Calculated properties

RPBE + harmonic transition-state theory on rescaled r2SCAN geometries and vibrations gives Cl_i migration in trigonal Ni2Al3 (P-3m1) (in the fastest direction, within the (001) plane, under 1 bar each of HCl and H2, as if the solution stayed dilute and no compound formed) (remark: not checked against measurements; the lowest interstitial has a host atom off its site, which may take a high barrier to reach; in the undisturbed crystal it would dissolve less, bind to vacancies much more strongly and perhaps move faster; one hop wasn't confirmed by a DFT saddle, so a barrier may be higher; reaching this path from the most stable site may cost more) a log₁₀ of the permeability Φ (atoms m⁻¹ s⁻¹) at 100 °C of -35.9, a log₁₀ of the permeability Φ (atoms m⁻¹ s⁻¹) at 400 °C of -12.1 and a log₁₀ of the permeability Φ (atoms m⁻¹ s⁻¹) at 800 °C of -1.0. RPBE + harmonic transition-state theory on rescaled r2SCAN geometries and vibrations predicts that He_i migration in cubic cobalt disilicide (Fm-3m) (on the way He takes a site of Co and pushes that atom out, under 1 bar of He, as if the solution stayed dilute and no compound formed) (remark: not checked against measurements; one saddle of the network is mostly a move of host atoms, with an assumed prefactor) has a log₁₀ of the permeability Φ (atoms m⁻¹ s⁻¹) at 100 °C of -42.5, a log₁₀ of the permeability Φ (atoms m⁻¹ s⁻¹) at 400 °C of -16.3 and a log₁₀ of the permeability Φ (atoms m⁻¹ s⁻¹) at 800 °C of -4.1. PBEsol + harmonic transition-state theory on rescaled r2SCAN geometries and vibrations predicts that Ar_i migration in cubic ScAl (Pm-3m) (under 1 bar of Ar, as if the solution stayed dilute and no compound formed) (remark: not checked against measurements; the whole cell distorts at a saddle, so it may depend much on the cell's size) has a log₁₀ of the permeability Φ (atoms m⁻¹ s⁻¹) at 100 °C of -89.2, a log₁₀ of the permeability Φ (atoms m⁻¹ s⁻¹) at 400 °C of -42.3 and a log₁₀ of the permeability Φ (atoms m⁻¹ s⁻¹) at 800 °C of -20.5. PBEsol + harmonic transition-state theory on rescaled r2SCAN geometries and vibrations predicts that I_i migration in orthorhombic nickel monosilicide (Pnma) (at rest I takes a site of Si and pushes that atom out, in the fastest direction, along [010], under 1 bar of I2, as if the solution stayed dilute and no compound formed) (remark: not checked against measurements; the lowest interstitial has a host atom off its site, which may take a high barrier to reach; the small cell strains the interstitial, raising its energy; the small cell strains the saddle, raising its energy; one saddle of the network is mostly a move of host atoms, with an assumed prefactor) has a log₁₀ of the permeability Φ (atoms m⁻¹ s⁻¹) at 100 °C of -94.8, a log₁₀ of the permeability Φ (atoms m⁻¹ s⁻¹) at 400 °C of -44.9 and a log₁₀ of the permeability Φ (atoms m⁻¹ s⁻¹) at 800 °C of -21.7. r2SCAN + harmonic transition-state theory on rescaled RPBE geometries and vibrations gives Br_i migration in cubic nickel (Fm-3m) (ferromagnetic, under 1 bar of Br2, as if the solution stayed dilute and no compound formed) (remark: not checked against measurements; the small cell strains the interstitial, raising its energy; the small cell strains the saddle, raising its energy; this functional tends to overestimate metals' moments) a log₁₀ of the permeability Φ (atoms m⁻¹ s⁻¹) at 100 °C of -82.1, a log₁₀ of the permeability Φ (atoms m⁻¹ s⁻¹) at 400 °C of -37.7 and a log₁₀ of the permeability Φ (atoms m⁻¹ s⁻¹) at 800 °C of -17.1. PBEsol + harmonic transition-state theory on rescaled r2SCAN geometries and vibrations gives F_i migration in cubic zirconium(IV) carbide (Fm-3m) (at rest F takes a site of C and pushes that atom out, under 1 bar of F2, as if the solution stayed dilute and no compound formed) (remark: not checked against measurements; reaching this path from the most stable site may cost more; beyond the dilute limit, so only a formal value) a log₁₀ of the permeability Φ (atoms m⁻¹ s⁻¹) at 100 °C of -18.8, a log₁₀ of the permeability Φ (atoms m⁻¹ s⁻¹) at 400 °C of -2.3 and a log₁₀ of the permeability Φ (atoms m⁻¹ s⁻¹) at 800 °C of 5.4. r2SCAN + harmonic transition-state theory predicts that Cl_i migration in tetragonal titanium monoaluminide (P4/mmm) (in the fastest direction, along [001], under 1 bar each of HCl and H2, as if the solution stayed dilute and no compound formed) (remark: not checked against measurements; run without spin, though r2SCAN would give the crystal moments) has a log₁₀ of the permeability Φ (atoms m⁻¹ s⁻¹) at 100 °C of -46.7, a log₁₀ of the permeability Φ (atoms m⁻¹ s⁻¹) at 400 °C of -18.0 and a log₁₀ of the permeability Φ (atoms m⁻¹ s⁻¹) at 800 °C of -4.6. r2SCAN + harmonic transition-state theory predicts that P_i migration in trigonal tantalum heminitride (P-31m) (at rest P takes a site of N and pushes that atom out, in the fastest direction, within the (001) plane, under 1 bar of P2, as if the solution stayed dilute and no compound formed) (remark: not checked against measurements; the lowest interstitial has a host atom off its site, which may take a high barrier to reach; in the undisturbed crystal it would dissolve less, bind to vacancies more strongly and perhaps move faster; one saddle of the network is mostly a move of host atoms, with an assumed prefactor; reaching this path from the most stable site may cost more) has a log₁₀ of the permeability Φ (atoms m⁻¹ s⁻¹) at 100 °C of -37.2, a log₁₀ of the permeability Φ (atoms m⁻¹ s⁻¹) at 400 °C of -13.0 and a log₁₀ of the permeability Φ (atoms m⁻¹ s⁻¹) at 800 °C of -1.7.